DFT results

Crystal & Case & Functional & Remark & Log10 of the uptake rate on Ir(111) over that on SiO2 (150 °C) & Log10 of the uptake rate on Ir(111) over that on SiO2 (250 °C) & Log10 of the uptake rate on Ir(111) over that on SiO2 (350 °C) \\
\hline
bare Ir(111) vs. a-SiO$_2$ (4.1 OH/nm²) & initial uptake of bis(cyclopentadienyl)ruthenium with no inhibitor, precursor at 10 Pa & transition-state theory on optB88-vdW//r2SCAN+rVV10 (no better than guessing on published processes) & r2SCAN+rVV10 missed its lab check on sticking probabilities; first steps on ideal surfaces, not a film's selectivity; one patch of a glass that a learned potential made; the slab has a lower form; this approach missed its lab check on selectivity; uptake on Ir(111) may be too high & 14.4 & 11.6 & 9.5 \\